## Co₃NiSi₈ in No. 123, point defect Al_Co (site 1 of 2), substitution level 1/12
SevenNet-l3i5 (machine-learned potential) results
ΔE_sub: 2.58 eV

## monoclinic Ga₂S₃, point defect Cd_Ga (site 2 of 2), substitution level 1/12
PBEsol results
ΔE_sub: 1.32 eV

## Al₃Ru₂ in No. 139, point defect Au_Ru, substitution level 1/18
r²SCAN+SOC results
remark: doubtful: it includes the strain energy of another functional's geometry
ΔE_sub: 0.60 eV

## Hf5Ge3 in P63/mcm, Ru substituting for Hf (15-fold site), 1 in 20
HSE06 results
ΔE_sub: 1.68 eV

## InIrRhTi in No. 119, point defect Sc_Ti, substitution level 1/8
r²SCAN+rVV10 results
ΔE_sub: -0.35 eV

## infinite-layer CaCuO₂, point defect Zn_Cu, substitution level 1/8
PBEsol results
ΔE_sub: -0.93 eV

## ringwoodite (Mg₂O₄Si), point defect Sb_Mg, substitution level 1/16
HSE06 results
remark: doubtful: it includes the strain energy of another functional's geometry
ΔE_sub: 8.30 eV

## NSc₂TiZn in No. 10, point defect Ga_Zn, substitution level 1/6
MACE-MPA-0 (machine-learned potential) results
ΔE_sub: -0.93 eV

## rock-salt ScSe in Fm-3m, C substituting for Se, 1 in 16
PET-OMat-S (machine-learned potential) results
ΔE_sub: 0.83 eV

## CGe₄Si in No. 119, point defect Ga_Ge (next to 2 C and 2 Ge), substitution level 1/20
OFR2 results
remark: doubtful: it includes the strain energy of another functional's geometry
ΔE_sub: -0.25 eV

## C₂N₃Nb₂Ti₃ in No. 139, point defect O_N (next to 2 Nb and 4 Ti), substitution level 1/15
vdW-DF2 results
remark: doubtful: it includes the strain energy of another functional's geometry
ΔE_sub: -2.44 eV

## Y5Ge3 in P63/mcm, Pt substituting for Ge, 1 in 12
MACE-MPA-0 (machine-learned potential) results
ΔE_sub: 0.05 eV

## As₃V₅ in No. 15, point defect P_As (next to 2 As and 8 V), substitution level 1/12
PBEsol results
ΔE_sub: -1.27 eV

## monoclinic Y2O3 in C2/m, Gd substituting for Y (site 2 of 3), 1 in 18
PBEsol results
ΔE_sub: 0.25 eV

## PdNi2Se2 in C2/m, Mg substituting for Ni, 1 in 16
r2SCAN results
ΔE_sub: -1.16 eV

## S₂Se₂SnV in No. 164, point defect Al_Sn, substitution level 1/4
rev-vdW-DF2 results
ΔE_sub: -1.54 eV